Simulation summary

| Formula | Symmetry | Method | Remark | Magnetic moment [μB/atom] |
|---|---|---|---|---|
| Fe2TiSi | P4/mmm | DFT (r2SCAN) | - | 0.00 |
| La2NiH6 | Fm-3m, #225 | DFT (r2SCAN) | - | 0.00 |
| LiRaBr3 | I4/mcm, #140 | r2SCAN+rVV10 | - | 0.00 |
| Th2Pd2P | I4/mmm, #139 | r2SCAN+rVV10 | - | 0.00 |
| Pb2(BO3)F | P321 | r2SCAN+rVV10 | - | 0.00 |
| CsNa2Cu3As2 | R-3m, #166 | r2SCAN+rVV10 | - | 0.00 |
| ScNiGa5 | P4/mmm, #123 | r2SCAN+rVV10 | - | 0.00 |
| Na2Si2O5 | Ccc2, #37 | r2SCAN+rVV10 | - | 0.00 |
| LaPdCuSi2 | I-4m2, #119 | DFT (LDA) | - | 0.00 |
| YNiO3 | C2/m, #12 | r2SCAN+U | - | 0.20 |
| Cd3O2Cl2 | P2_1/c, #14 | r2SCAN+rVV10 | - | 0.00 |
| Rh2IrH | P-3m1, #164 | DFT (r2SCAN) | - | 0.00 |
| Hg2GeSe4 | I-42m, #121 | r2SCAN+rVV10 | - | 0.00 |
| Sr2Cu2CoO2Se2 | I4/mmm, #139 | DFT (r2SCAN) | - | 0.00 |
| NiPS | P2_13, #198 | DFT (r2SCAN) | the magnetic order is undecided | 0.18 |
| LiP3S2 | P21/m | DFT (r2SCAN) | - | 0.00 |
| Ti2Mo2AlC3 | P6_3/mmc, #194 | DFT (r2SCAN) | - | 0.00 |
| LuCd2 | P6/mmm, #191 | DFT (r2SCAN) | - | 0.00 |
| HfPI | Pmmn | HSE06+D3 | - | 0.00 |
| CsCu2Si | R-3m, #166 | DFT (r2SCAN) | - | 0.00 |
| Tl2TaNbSe4 | P-6m2, #187 | DFT (r2SCAN) | - | 0.00 |
| RbGeBr3 | R3c, #161 | DFT (r2SCAN) | - | 0.00 |
| RhI3 | P-1, #2 | r2SCAN+rVV10 | - | 0.00 |
| NaAcS2 | R-3m, #166 | DFT (r2SCAN) | - | 0.00 |